Calculated properties

Janus SnSSe (P3m1), sheet, 4 layers by PBEsol+D3(BJ) -> calculated minimum direct energy gap 0.688 eV
rock-salt LaP(001) slab (Fm-3m), 18.1 Å slab by PBE -> E_vac − EF 3.73 eV
ordered Hf0.5Zr0.25Ti0.25S2 (P2/m), nanosheet, 2-layer by HSE06 -> calculated minimum direct energy gap 1.532 eV
Ti2S3O (Amm2) by PBEsol (remark: doubtful: the cell and its end members may not have kept one structure) -> TiO2–TiS2 mixing energy (P42/mnm endmembers as reference) 33.60 meV per atom
YLuTa2O8 (P2) by r²SCAN -> lattice constant a 5.095 Å, unit cell dimension b 5.445 Å, c-axis lattice parameter 5.281 Å
TaMoS2Te2 (P-6m2), antimony substitutional on tantalum, 1 in every 4 substituted by PBE (remark: doubtful: it includes the strain energy of another functional's geometry) -> ΔE_sub 1.34 eV
ordered Hf0.5Zr0.5Br3.5Cl0.5 (P1) by PBE+D3(BJ) (remark: doubtful) -> electron effective mass 4.83 m0
KSbO3(10-11) slab (R-3), 9.1 Å slab by r²SCAN -> ionisation energy 4.91 eV